Calculated properties

r2SCAN gives NaSrInF6 [P312] (at 10 GPa) a theoretical smallest direct gap of 6.675 eV.

r2SCAN+D3(BJ) predicts that CsRb2KF4 [Imm2] (remark: without LO-TO splitting) has a highest zone-center phonon frequency of 309 cm-1.

PET-MAD-S 1.6 (machine-learned potential) gives RuAl2 [Fddd] (-3% biaxial strain in the (001) plane) (remark: without LO-TO splitting) a highest zone-center phonon frequency of 484 cm-1.

r2SCAN gives ZnMn2SnO6 [R3] (remark: without LO-TO splitting) a highest zone-center phonon frequency of 612 cm-1.

LDA predicts that Ba2Cu2CoO2Se2 [I4/mmm] (remark: doubtful: it includes the strain energy of another functional's geometry) has a formation energy of -1.40 eV/atom.

PET-OMat-S (machine-learned potential) predicts that IrGe [Pnma] has a highest zone-centre vibration of the computed cell of 252.7 cm⁻¹.

HSE06 predicts that SrCaHg2Sn2 [P3m1] has a theoretical band gap of 0.00 eV.

HSE06 predicts that Zn4Cu4As3P [I4mm] has a formation energy of -0.10 eV/atom.